First-principles data

| Compound | Symmetry | Theory | Remark | net magnetization [μB/atom] |
|---|---|---|---|---|
| Sc8As4Se3 | C2/m | DFT (r2SCAN) | - | 0.00 |
| BaV4O9 | P2/c | r2SCAN+U | - | 0.00 |
| NaCu(SO4)F | C2/c | r2SCAN+U+rVV10 | - | 0.00 |
| tetradymite-type Bi2Te2Se | R-3m | r2SCAN+D4 | - | 0.00 |
| Sc2AgTl | Fm-3m | r2SCAN+rVV10 | - | 0.00 |
| LiErCl4 | P2/c | r2SCAN+rVV10 | 4f moments left out | 0.00 |
| Sr-åkermanite (distrontium magnesium disilicate) | P-42_1m | DFT (r2SCAN) | - | 0.00 |
| Sm2Ti2O7 | Fd-3m | DFT (r2SCAN) | 4f moments left out | 0.00 |